Relaxed structures from a DFT study of interstitial H in amorphous In-La oxide (In:La = 5:1)

They can include metastable forms and reference structures, such as a clean host or a free molecule. Learned potentials proposed many of the starting structures, and made any amorphous part.

A periodic cell (HIn50La10O90, charge +1), relaxed in r2SCAN:
151
Lattice="12.7998 0 0 0 12.7998 0 0 0 12.7998" pbc="T T T"
O 12.662 8.186 0.028
O 11.673 3.427 0.09
La 1.547 3.03 0.253
In 1.566 6.682 0.274
In 11.135 1.411 0.6
In 8.071 0.609 0.907
O 9.499 6.037 0.921
O 4.786 8.965 0.86
In 1.094 11.882 0.998
O 9.952 12.211 1.008
O 3.214 5.611 1.19
O 6.312 1.879 1.326
In 6.563 10.132 1.323
O 0.233 0.96 1.423
O 3.573 2.464 1.364
In 11.159 4.866 1.445
In 4.789 6.921 1.426
In 4.614 0.52 1.746
O 12.798 6.182 1.713
O 9.437 2.076 1.799
O 6.767 6.278 1.798
O 10.662 8.497 1.913
O 6.729 12.171 1.857
O 2.164 8.161 2.076
O 3.014 11.878 2.093
In 12.758 8.45 2.211
La 7.395 3.728 2.275
In 3.459 9.81 2.349
In 9.953 10.501 2.333
O 0.853 3.628 2.448
O 8.142 9.389 2.377
O 0.274 10.56 2.446
In 3.192 4.137 2.771
La 8.9 7.232 3.145
O 5.377 10.38 3.207
In 0.779 1.712 3.34
O 5.276 4.157 3.27
O 10.824 5.04 3.441
O 4.668 7.434 3.598
In 0.208 5.352 3.722
O 9.177 12.114 3.725
In 9.667 1.362 3.814
O 4.86 0.329 3.872
In 6.865 12.244 3.976
O 11.683 1.521 4.14
O 2.687 2.51 4.124
O 7.956 5.03 4.16
O 2.301 5.406 4.216
In 2.525 7.508 4.239
O 0.274 7.553 4.173
O 10.985 10.002 4.187
O 7.555 1.539 4.272
O 1.29 12.753 4.329
In 5.997 5.918 4.398
O 2.835 9.852 4.413
In 0.057 11.101 4.518
In 3.213 12.012 4.512
In 5.855 9.156 4.788
La 5.117 2.435 5.07
O 7.165 7.609 5.109
O 9.963 7.165 5.287
O 7.402 10.683 5.275
O 12.69 4.314 5.535
La 9.881 4.761 5.64
In 11.704 8.397 5.598
In 9.626 11.053 5.552
O 9.802 2.257 5.899
In 1.862 3.261 5.865
O 5.066 4.953 5.965
O 11.566 12.015 6.029
O 0.524 9.873 6.23
In 11.655 1.257 6.282
O 2.926 7.559 6.306
O 6.131 0.292 6.615
In 8 1.415 6.584
O 4.99 9.806 6.608
O 2.902 11.752 6.575
O 3.495 1.965 6.676
In 2.709 9.652 6.71
O 10.234 9.511 6.842
O 0.686 1.869 6.92
O 6.647 2.913 6.87
In 8.687 7.904 6.897
O 8.82 12.325 7.075
In 3.7 5.859 7.293
O 12.262 7.321 7.265
In 6.794 11.22 7.293
O 2.001 4.629 7.393
In 0.019 5.348 7.37
O 8.374 5.789 7.437
In 2.101 0.507 7.628
In 6.538 4.807 7.648
O 10.899 4.621 7.841
O 7.358 9.239 7.916
La 12.015 10.825 8.124
O 5.495 6.544 8.237
In 5.314 8.561 8.285
O 11.154 0.906 8.477
La 5.122 1.632 8.477
O 4.632 3.952 8.627
O 3.2 9.051 8.773
O 8.583 1.98 8.87
In 10.561 2.903 8.881
O 9.573 7.769 8.925
O 0.857 12.268 9.068
In 11.597 7.485 9.248
In 9.188 12.786 9.169
O 2.909 1.466 9.351
O 0.375 5.982 9.404
O 7.29 11.818 9.361
O 3.194 6.021 9.471
In 1.897 7.581 9.585
La 2.227 3.814 9.684
In 8.919 5.891 9.652
O 0.183 9.032 9.676
O 7.103 4.733 9.835
O 10.228 11.113 9.803
O 12.552 3.054 9.854
O 4.512 11.841 10.055
In 12.652 0.927 10.192
In 5.029 5.283 10.276
O 5.864 8.568 10.294
La 8.097 9.426 10.34
O 9.76 4.05 10.496
O 6.005 1.938 10.644
In 7.905 2.875 10.785
In 2.943 0.041 10.99
O 10.99 6.519 11.044
In 11.945 4.689 11.059
In 6.257 12.566 11.108
O 8.375 7.203 11.318
La 4.262 9.77 11.315
O 10.983 0.749 11.436
H 5.719 7.372 11.409
O 3.839 3.866 11.454
O 2.332 8.112 11.6
In 0.762 9.638 11.637
O 8.166 0.748 11.655
O 1.358 1.196 11.652
O 1.082 4.981 11.871
In 10.519 11.471 11.873
O 5.509 6.555 11.962
O 6.558 10.678 12.092
O 9.637 9.622 12.187
O 2.332 11.062 12.165
O 12.496 11.247 12.326
O 4.551 0.472 12.431
In 5.126 2.648 12.492
O 7.165 3.903 12.594
In 7.556 5.949 12.647
In 10.457 7.784 12.662

A periodic cell (HIn50La10O90, charge +1), relaxed in HSE06:
151
Lattice="12.7998 0 0 0 12.7998 0 0 0 12.7998" pbc="T T T"
O 11.636 3.435 0.108
O 12.729 8.195 0.076
La 1.519 3.014 0.267
In 1.574 6.671 0.279
In 11.128 1.403 0.613
In 8.063 0.608 0.905
O 9.526 6.096 0.908
O 4.806 8.967 0.873
In 1.094 11.857 1.037
O 9.93 12.175 0.995
O 3.227 5.633 1.194
O 6.293 1.889 1.316
In 6.58 10.142 1.326
O 0.229 0.947 1.423
O 3.555 2.471 1.358
In 11.158 4.894 1.444
In 4.806 6.926 1.423
O 0.008 6.178 1.715
In 4.602 0.532 1.752
O 9.423 2.039 1.815
O 6.774 6.259 1.756
O 10.701 8.53 1.933
O 6.729 12.182 1.862
O 2.192 8.179 2.119
O 3.036 11.856 2.078
La 7.352 3.743 2.247
In 12.794 8.466 2.244
O 8.171 9.384 2.337
O 0.842 3.612 2.446
In 3.501 9.808 2.379
In 9.959 10.512 2.362
O 0.31 10.556 2.501
In 3.193 4.135 2.763
La 8.902 7.242 3.132
O 5.427 10.359 3.208
In 0.753 1.716 3.348
O 5.272 4.147 3.283
O 10.833 5.041 3.435
O 4.69 7.417 3.587
In 0.218 5.353 3.714
O 9.181 12.107 3.74
In 9.647 1.35 3.827
O 4.846 0.317 3.879
In 6.86 12.232 3.967
O 2.666 2.532 4.131
O 7.957 5.045 4.119
O 11.665 1.501 4.151
O 2.302 5.416 4.172
In 2.547 7.493 4.228
O 0.277 7.55 4.181
O 10.986 10.026 4.206
O 7.534 1.498 4.303
O 1.289 12.746 4.289
In 6.006 5.92 4.402
O 2.912 9.864 4.435
In 0.043 11.12 4.547
In 3.198 12.017 4.527
In 5.863 9.166 4.814
La 5.094 2.428 5.073
O 7.173 7.621 5.082
O 9.963 7.17 5.275
O 7.393 10.709 5.292
O 12.712 4.337 5.526
La 9.877 4.768 5.609
In 11.706 8.395 5.6
In 9.629 11.062 5.571
O 9.776 2.258 5.884
In 1.848 3.251 5.879
O 5.063 4.974 5.961
O 11.564 12.018 6.064
O 0.527 9.868 6.219
In 11.625 1.258 6.293
O 2.938 7.551 6.283
In 7.974 1.42 6.586
O 5.002 9.797 6.628
O 2.862 11.747 6.574
O 6.122 0.294 6.708
O 3.484 1.957 6.666
In 2.72 9.642 6.698
O 10.231 9.512 6.834
O 0.677 1.839 6.879
O 6.622 2.915 6.857
In 8.7 7.903 6.889
O 8.815 12.343 7.071
In 3.686 5.857 7.296
O 12.245 7.329 7.278
In 6.807 11.22 7.316
O 1.986 4.628 7.394
In 0.012 5.364 7.36
O 8.345 5.786 7.408
In 2.087 0.506 7.631
In 6.51 4.808 7.629
O 10.902 4.597 7.777
O 7.363 9.224 7.908
La 12.034 10.796 8.127
O 5.474 6.544 8.24
In 5.309 8.557 8.295
O 11.137 0.961 8.476
La 5.099 1.665 8.48
O 4.596 3.964 8.61
O 3.183 9.028 8.745
O 8.583 1.975 8.888
In 10.543 2.934 8.874
O 9.59 7.732 8.905
O 0.801 12.294 9.042
In 9.2 12.786 9.149
O 2.9 1.456 9.34
In 11.598 7.471 9.272
O 0.374 5.987 9.396
O 7.329 11.784 9.382
O 3.179 6.015 9.473
In 8.861 5.878 9.596
In 1.901 7.582 9.599
La 2.217 3.828 9.692
O 0.177 9.022 9.705
O 7.071 4.692 9.792
O 10.268 11.148 9.797
O 12.53 3.077 9.86
O 4.512 11.838 10.098
In 12.639 0.956 10.18
In 5.019 5.276 10.264
O 5.846 8.612 10.288
La 8.102 9.393 10.325
O 9.745 4.092 10.462
O 6 1.919 10.64
In 7.891 2.872 10.775
In 2.951 0.062 11.008
In 11.937 4.695 11.075
O 11.047 6.548 11.099
In 6.273 12.558 11.097
O 8.307 7.153 11.218
La 4.275 9.787 11.349
O 3.852 3.854 11.436
H 5.725 7.359 11.394
O 11.021 0.719 11.47
O 1.36 1.234 11.616
O 2.343 8.114 11.602
In 0.783 9.637 11.647
O 8.15 0.774 11.673
O 1.078 4.966 11.885
O 5.515 6.546 11.934
In 10.544 11.445 11.874
O 9.689 9.569 12.099
O 6.567 10.685 12.106
O 2.314 11.085 12.146
O 4.548 0.479 12.444
O 12.486 11.178 12.414
In 5.113 2.625 12.474
O 7.202 3.91 12.582
In 7.583 5.953 12.625
In 10.553 7.812 12.702

A periodic cell (HIn50La10O90, charge -1), relaxed in r2SCAN:
151
Lattice="12.7998 0 0 0 12.7998 0 0 0 12.7998" pbc="T T T"
O 11.724 3.436 0.073
La 1.642 2.962 0.227
In 1.556 6.644 0.26
In 11.172 1.427 0.611
In 8.116 0.535 0.883
O 9.501 6.025 0.873
O 4.776 8.862 0.876
In 1.073 11.894 0.899
O 10.061 12.233 1.07
O 3.112 5.489 1.204
O 6.389 1.813 1.298
In 4.782 6.745 1.344
In 6.562 10.006 1.322
O 0.231 0.95 1.449
In 11.141 4.862 1.406
O 3.603 2.347 1.465
In 4.638 0.457 1.739
O 12.786 6.154 1.689
O 9.44 2.057 1.779
O 6.721 12.08 1.786
O 6.826 6.223 1.868
O 10.67 8.475 1.865
O 2.111 8.151 2.033
O 3.036 11.801 2.074
In 12.748 8.435 2.161
La 7.415 3.719 2.299
O 8.216 9.396 2.319
In 3.498 9.728 2.338
In 10.028 10.491 2.295
O 0.168 10.578 2.357
O 0.916 3.611 2.464
In 3.202 4.075 2.809
La 8.908 7.228 3.118
O 5.424 10.265 3.231
In 0.798 1.714 3.344
O 5.296 4.098 3.283
O 10.826 4.969 3.414
O 4.545 7.229 3.43
In 0.198 5.316 3.701
O 9.173 12.103 3.702
In 9.678 1.347 3.799
O 4.892 0.267 3.878
In 6.887 12.174 3.896
O 11.689 1.548 4.128
O 0.255 7.526 4.121
O 2.715 2.449 4.189
O 7.959 4.968 4.213
In 2.504 7.458 4.203
O 10.959 9.993 4.173
O 1.275 12.709 4.21
O 7.562 1.495 4.274
O 2.287 5.333 4.285
In 6.002 5.95 4.374
O 2.857 9.807 4.401
In 3.19 11.978 4.443
In 12.792 11.129 4.453
O 7.292 7.644 4.933
In 5.806 9.143 4.938
La 5.132 2.393 5.112
O 10.012 7.155 5.255
O 7.393 10.71 5.29
In 9.592 11.058 5.545
O 12.681 4.327 5.552
In 11.726 8.4 5.573
La 9.906 4.777 5.652
O 9.816 2.274 5.88
In 1.904 3.334 5.868
O 5.047 4.946 5.948
H 4.91 7.844 5.892
O 11.521 12.06 5.97
O 0.455 9.908 6.171
In 11.675 1.296 6.272
O 2.521 7.572 6.322
O 2.73 11.806 6.484
In 8.017 1.451 6.562
O 6.117 0.441 6.715
In 2.615 9.703 6.657
O 4.97 10.205 6.696
O 3.55 2.093 6.797
In 8.703 7.921 6.838
O 10.241 9.525 6.814
O 0.735 1.875 6.851
O 6.707 2.984 6.884
In 3.687 6.036 7.128
O 8.808 12.364 7.079
O 12.2 7.288 7.239
In 6.757 11.317 7.287
O 2.074 4.698 7.388
In 0.062 5.354 7.382
O 8.416 5.826 7.406
In 6.551 4.869 7.631
In 2.166 0.577 7.658
O 7.364 9.255 7.83
O 10.948 4.59 7.891
O 5.529 6.654 8.034
In 5.291 8.698 8.115
La 11.977 10.932 8.097
O 11.178 0.882 8.462
La 5.215 1.767 8.587
O 3.172 9.081 8.666
O 8.613 2.015 8.926
In 10.652 2.859 8.938
O 4.841 4.055 8.892
O 9.593 7.834 8.907
O 0.882 12.298 9.043
In 11.623 7.547 9.215
In 9.133 12.796 9.207
O 7.257 11.777 9.327
O 3.008 1.41 9.414
O 0.421 6.034 9.389
O 3.301 6.161 9.391
In 1.889 7.632 9.495
In 9.074 5.942 9.647
O 0.187 9.091 9.612
La 2.471 3.933 9.722
O 10.221 11.13 9.75
O 7.204 4.97 9.831
O 12.665 3.008 9.89
In 5.284 6.065 10.131
O 5.794 8.322 10.12
O 4.533 11.646 10.136
In 12.72 0.882 10.272
La 8.069 9.383 10.299
O 9.827 4.056 10.497
In 7.898 3.118 10.688
O 6.266 1.819 10.772
In 12.041 4.691 11.029
O 11.002 6.496 10.962
In 3.011 12.741 11.012
In 6.283 12.378 11.151
La 4.283 9.553 11.341
O 10.979 0.835 11.424
O 8.429 7.224 11.354
O 2.286 8.054 11.546
O 3.582 3.392 11.598
In 0.714 9.627 11.613
O 8.328 0.04 11.686
O 1.379 0.925 11.807
O 1.153 4.96 11.83
In 10.39 11.549 11.845
O 9.64 9.629 12.11
O 6.503 10.416 12.054
O 5.455 6.277 12.173
O 2.338 10.934 12.175
O 12.435 11.274 12.208
O 4.631 0.387 12.425
In 5.2 2.593 12.492
O 7.268 3.864 12.595
In 7.495 5.965 12.639
In 10.406 7.774 12.607
O 12.626 8.143 12.768

A periodic cell (HIn50La10O90, charge -1), relaxed in HSE06:
151
Lattice="12.7998 0 0 0 12.7998 0 0 0 12.7998" pbc="T T T"
O 12.663 8.133 0.001
O 11.692 3.437 0.083
La 1.639 2.946 0.225
In 1.558 6.631 0.269
In 11.183 1.411 0.615
In 8.115 0.525 0.885
O 9.532 6.069 0.863
O 4.787 8.863 0.891
In 1.075 11.839 0.966
O 10.044 12.194 1.066
O 3.123 5.495 1.202
O 6.381 1.813 1.28
In 4.797 6.739 1.331
In 6.564 10.021 1.334
O 0.248 0.926 1.434
In 11.142 4.876 1.407
O 3.589 2.335 1.466
In 4.633 0.459 1.748
O 12.793 6.141 1.696
O 9.44 2.018 1.784
O 6.836 6.197 1.843
O 6.727 12.09 1.81
O 10.689 8.502 1.872
O 2.127 8.148 2.067
O 3.065 11.77 2.074
In 12.762 8.427 2.186
La 7.378 3.718 2.284
O 8.226 9.384 2.284
In 10.018 10.494 2.329
In 3.529 9.705 2.375
O 0.22 10.544 2.421
O 0.913 3.587 2.453
In 3.2 4.065 2.8
La 8.902 7.233 3.105
O 5.453 10.245 3.241
In 0.788 1.706 3.341
O 5.291 4.077 3.294
O 10.837 4.949 3.409
O 4.551 7.19 3.408
In 0.203 5.301 3.695
O 9.177 12.107 3.725
In 9.674 1.343 3.803
O 4.883 0.264 3.885
In 6.889 12.19 3.909
O 11.686 1.52 4.133
O 0.251 7.511 4.129
O 2.698 2.464 4.194
O 7.959 4.979 4.179
O 2.28 5.324 4.248
In 2.521 7.423 4.186
O 10.961 10.018 4.19
O 1.279 12.695 4.171
O 7.556 1.484 4.286
In 6.008 5.958 4.372
O 2.895 9.817 4.419
In 3.185 11.975 4.447
In 12.794 11.132 4.485
O 7.304 7.652 4.901
In 5.842 9.168 4.965
La 5.116 2.394 5.116
O 10.011 7.157 5.247
O 7.395 10.741 5.304
O 12.7 4.341 5.551
La 9.894 4.788 5.626
In 11.723 8.395 5.572
In 9.601 11.074 5.567
O 9.806 2.277 5.864
In 1.89 3.322 5.877
O 5.053 4.975 5.945
H 4.938 7.878 5.876
O 11.53 12.058 6.006
O 0.457 9.893 6.169
In 11.66 1.294 6.28
O 2.574 7.554 6.283
O 2.71 11.793 6.475
In 8.005 1.466 6.556
In 2.617 9.685 6.634
O 4.994 10.225 6.73
O 6.123 0.455 6.756
O 0.734 1.846 6.818
O 3.544 2.083 6.778
In 8.713 7.921 6.838
O 10.236 9.524 6.804
O 6.698 3 6.873
O 8.804 12.388 7.081
In 3.678 6.014 7.15
O 12.204 7.303 7.247
In 6.765 11.328 7.305
O 2.061 4.69 7.392
In 0.057 5.369 7.374
O 8.394 5.835 7.391
In 2.163 0.567 7.645
In 6.532 4.883 7.621
O 10.943 4.597 7.83
O 7.367 9.24 7.83
O 5.502 6.666 8.042
In 5.282 8.708 8.118
La 11.992 10.906 8.104
O 11.154 0.948 8.453
La 5.201 1.801 8.576
O 3.146 9.056 8.628
O 8.604 2.019 8.946
In 10.618 2.908 8.909
O 4.798 4.066 8.852
O 9.607 7.818 8.902
O 0.825 12.331 9.003
In 9.135 0.007 9.199
In 11.627 7.535 9.226
O 7.28 11.753 9.339
O 3.022 1.386 9.386
O 0.429 6.05 9.379
O 3.294 6.156 9.421
In 1.894 7.635 9.521
In 9.037 5.953 9.632
O 0.177 9.084 9.647
La 2.475 3.944 9.735
O 10.258 11.18 9.746
O 7.169 4.966 9.801
O 12.62 3.05 9.868
In 5.282 6.101 10.132
O 5.76 8.352 10.121
In 12.693 0.933 10.225
O 4.524 11.638 10.187
La 8.059 9.363 10.294
O 9.798 4.094 10.46
In 7.875 3.134 10.676
O 6.253 1.824 10.757
In 12.033 4.695 11.044
O 11.022 6.505 10.982
In 3.007 12.766 11.027
In 6.289 12.373 11.146
O 8.391 7.199 11.31
La 4.286 9.577 11.382
O 11.011 0.798 11.45
O 3.576 3.369 11.598
O 2.295 8.064 11.561
In 0.72 9.621 11.634
O 8.308 0.05 11.701
O 1.368 1.001 11.721
O 1.144 4.949 11.84
In 10.415 11.527 11.85
O 9.682 9.59 12.02
O 6.51 10.417 12.069
O 5.472 6.275 12.166
O 2.315 10.965 12.169
O 12.426 11.209 12.314
O 4.63 0.383 12.437
In 5.186 2.556 12.477
O 7.303 3.868 12.588
In 7.511 5.961 12.633
In 10.454 7.786 12.619

A periodic cell (HIn50La10O90, charge +1), relaxed in r2SCAN:
151
Lattice="12.7998 0 0 0 12.7998 0 0 0 12.7998" pbc="T T T"
O 12.74 8.224 0.043
O 11.66 3.442 0.057
La 1.56 3.041 0.224
In 1.575 6.684 0.288
In 11.151 1.418 0.571
O 9.5 6.141 0.801
In 8.084 0.608 0.861
O 4.829 8.933 0.864
In 1.126 11.889 0.986
O 9.958 12.177 0.968
O 3.162 5.597 1.237
O 6.305 1.865 1.312
In 4.838 6.833 1.33
In 6.595 10.123 1.303
O 0.243 0.963 1.402
O 3.555 2.439 1.37
In 11.117 4.885 1.385
In 4.614 0.508 1.73
O 12.747 6.204 1.694
O 9.453 2.051 1.775
O 6.761 12.167 1.83
O 6.834 6.246 1.875
O 10.708 8.543 1.932
O 2.156 8.161 2.078
O 3.033 11.851 2.092
In 12.798 8.487 2.246
La 7.391 3.684 2.313
O 8.188 9.396 2.348
In 3.504 9.77 2.333
O 0.843 3.638 2.436
In 9.985 10.534 2.364
O 0.248 10.602 2.437
In 3.172 4.12 2.776
La 8.898 7.233 3.118
O 5.404 10.389 3.179
In 0.79 1.717 3.318
O 5.26 4.143 3.269
O 10.757 5.045 3.376
O 4.662 7.414 3.546
In 0.162 5.355 3.693
O 9.212 12.135 3.721
In 9.691 1.378 3.799
O 4.874 0.334 3.856
In 6.885 12.268 3.939
O 11.7 1.547 4.133
O 2.671 2.508 4.136
O 7.575 1.563 4.244
O 7.947 5.008 4.192
O 0.285 7.543 4.179
In 2.55 7.465 4.219
O 11.001 10.02 4.208
O 2.256 5.359 4.255
O 1.306 12.765 4.308
In 5.991 5.919 4.373
O 2.858 9.848 4.389
In 0.061 11.134 4.511
In 3.223 11.997 4.471
In 5.872 9.169 4.755
La 5.09 2.438 5.074
O 7.178 7.621 5.062
O 7.416 10.716 5.238
O 9.989 7.176 5.269
O 12.608 4.381 5.546
La 9.862 4.77 5.617
In 11.722 8.413 5.6
In 9.638 11.077 5.563
In 1.845 3.357 5.836
O 9.815 2.282 5.889
O 5.039 4.988 5.962
O 11.58 12.043 6.027
O 0.542 9.895 6.207
In 11.672 1.284 6.271
O 2.957 7.576 6.274
O 2.908 11.779 6.543
O 6.124 0.34 6.603
In 8 1.458 6.562
O 4.996 9.848 6.56
O 3.49 2.059 6.7
In 2.716 9.667 6.675
In 8.693 7.922 6.844
O 10.251 9.533 6.848
O 0.7 1.924 6.889
O 6.635 2.943 6.855
O 8.82 12.369 7.052
In 6.787 11.266 7.244
In 3.689 5.893 7.315
O 12.29 7.394 7.301
O 1.96 4.692 7.396
In 12.775 5.401 7.388
O 8.328 5.804 7.363
In 2.122 0.554 7.586
In 6.49 4.828 7.654
O 7.386 9.286 7.811
O 10.832 4.711 7.898
La 12.063 10.842 8.103
In 5.331 8.597 8.214
O 5.481 6.577 8.257
O 11.175 0.94 8.458
La 5.141 1.681 8.486
O 4.625 3.996 8.679
O 3.199 9.033 8.731
O 8.597 2.017 8.843
In 10.59 2.923 8.871
O 9.544 7.754 8.89
O 0.873 12.301 9.024
In 9.211 0.037 9.147
O 2.945 1.441 9.341
In 11.563 7.545 9.272
O 7.313 11.848 9.32
O 0.312 6.016 9.436
In 8.948 5.812 9.492
O 3.172 6.026 9.489
In 1.882 7.59 9.574
La 2.247 3.802 9.664
O 0.186 9.055 9.693
O 12.568 3.075 9.846
O 7.112 4.707 9.803
O 10.253 11.159 9.767
O 4.54 11.769 10.075
In 12.683 0.943 10.182
O 5.99 8.668 10.161
La 8.175 9.579 10.191
In 5.015 5.353 10.364
O 9.782 4.059 10.484
O 6.02 1.93 10.65
In 7.92 2.876 10.775
H 7.064 7.363 10.8
In 11.938 4.743 11.031
O 10.872 6.558 11.042
In 2.974 12.796 10.974
O 7.995 7.147 11.068
In 6.26 12.547 11.095
La 4.363 9.64 11.318
O 11.007 0.741 11.415
O 3.786 3.81 11.464
O 8.192 0.724 11.61
O 1.392 1.176 11.638
O 2.361 8.092 11.587
In 0.841 9.659 11.627
O 1.058 5.008 11.874
In 10.561 11.452 11.852
O 9.721 9.539 12.016
O 5.515 6.354 12.13
O 6.635 10.667 12.073
O 2.396 11.038 12.173
O 12.538 11.252 12.302
O 4.566 0.463 12.419
In 5.123 2.636 12.484
O 7.293 3.832 12.623
In 7.527 5.897 12.668
In 10.624 7.84 12.715

A periodic cell (HIn50La10O90, charge +1), relaxed in HSE06:
151
Lattice="12.7998 0 0 0 12.7998 0 0 0 12.7998" pbc="T T T"
O 11.634 3.454 0.075
O 12.771 8.218 0.068
La 1.542 3.032 0.235
In 1.581 6.675 0.292
In 11.152 1.42 0.584
O 9.514 6.174 0.803
In 8.082 0.607 0.863
O 4.842 8.933 0.862
In 1.123 11.859 1.023
O 9.944 12.153 0.962
O 3.174 5.61 1.237
O 6.289 1.873 1.299
In 4.854 6.832 1.315
In 6.604 10.133 1.302
O 0.246 0.951 1.399
O 3.541 2.44 1.367
In 11.115 4.915 1.387
In 4.604 0.516 1.738
O 12.762 6.193 1.695
O 9.446 2.02 1.791
O 6.762 12.176 1.834
O 6.839 6.224 1.851
O 10.726 8.558 1.935
O 2.172 8.172 2.104
O 3.055 11.825 2.078
La 7.357 3.69 2.297
In 0.014 8.487 2.258
O 8.2 9.388 2.315
O 0.845 3.62 2.434
In 3.537 9.757 2.351
In 9.978 10.534 2.371
O 0.286 10.582 2.482
In 3.174 4.119 2.771
La 8.888 7.238 3.107
O 5.443 10.364 3.173
In 0.772 1.717 3.324
O 5.256 4.126 3.287
O 10.777 5.046 3.376
O 4.675 7.394 3.531
In 0.177 5.353 3.686
O 9.209 12.127 3.73
In 9.677 1.363 3.808
O 4.862 0.321 3.862
In 6.882 12.262 3.929
O 11.688 1.521 4.14
O 2.656 2.525 4.144
O 7.95 5.019 4.163
O 2.26 5.372 4.213
O 0.279 7.542 4.177
In 2.565 7.452 4.204
O 10.994 10.04 4.214
O 7.559 1.532 4.266
O 1.304 12.748 4.259
In 5.995 5.919 4.374
O 2.93 9.849 4.404
In 0.044 11.144 4.531
In 3.208 11.992 4.472
In 5.876 9.18 4.776
O 7.175 7.631 5.041
La 5.071 2.429 5.081
O 9.974 7.185 5.259
O 7.402 10.741 5.251
O 12.641 4.393 5.535
La 9.865 4.782 5.592
In 11.715 8.41 5.59
In 9.637 11.083 5.572
O 9.795 2.283 5.87
In 1.834 3.337 5.852
O 5.042 5.006 5.965
O 11.575 12.042 6.054
O 0.54 9.888 6.195
In 11.647 1.282 6.278
O 2.951 7.565 6.255
O 2.869 11.768 6.532
In 7.979 1.467 6.555
O 5.008 9.836 6.58
O 6.118 0.346 6.679
O 3.484 2.048 6.695
In 2.727 9.654 6.662
O 0.695 1.885 6.85
In 8.703 7.922 6.847
O 10.245 9.533 6.836
O 6.619 2.949 6.851
O 8.814 12.388 7.041
In 3.681 5.896 7.314
O 12.253 7.387 7.296
In 6.797 11.269 7.258
O 1.96 4.684 7.395
In 12.781 5.412 7.372
O 8.315 5.807 7.36
In 2.116 0.545 7.587
In 6.474 4.833 7.647
O 10.85 4.684 7.828
O 7.394 9.281 7.812
La 12.076 10.815 8.102
In 5.335 8.596 8.231
O 5.466 6.582 8.252
O 11.154 0.991 8.455
La 5.127 1.71 8.49
O 4.612 4.005 8.677
O 3.192 9.013 8.709
O 8.597 2.018 8.868
In 10.571 2.955 8.863
O 9.555 7.736 8.897
O 0.816 12.325 8.996
In 9.217 0.04 9.12
O 2.941 1.429 9.329
In 11.571 7.529 9.281
O 7.34 11.826 9.335
O 0.325 6.025 9.418
In 8.906 5.822 9.476
O 3.168 6.02 9.493
In 1.894 7.591 9.589
La 2.246 3.812 9.671
O 0.185 9.045 9.709
O 12.551 3.099 9.843
O 7.093 4.702 9.792
O 10.27 11.188 9.763
O 4.539 11.774 10.114
In 12.671 0.974 10.164
O 5.986 8.7 10.167
La 8.179 9.579 10.187
In 5.007 5.343 10.365
O 9.77 4.104 10.451
O 6.018 1.924 10.651
In 7.911 2.88 10.775
H 7.048 7.364 10.811
In 2.977 0.019 10.992
In 11.943 4.748 11.04
O 10.928 6.573 11.072
O 7.979 7.147 11.059
In 6.272 12.548 11.09
La 4.371 9.668 11.336
O 11.047 0.724 11.447
O 3.793 3.797 11.454
O 8.175 0.745 11.629
O 1.394 1.225 11.596
O 2.368 8.098 11.591
In 0.845 9.652 11.637
O 1.062 4.996 11.879
In 10.58 11.446 11.852
O 9.749 9.529 11.97
O 5.531 6.329 12.122
O 6.631 10.678 12.083
O 2.371 11.059 12.152
O 4.561 0.466 12.431
O 12.525 11.191 12.378
In 5.101 2.607 12.473
O 7.348 3.837 12.626
In 7.545 5.894 12.66
In 10.653 7.862 12.724
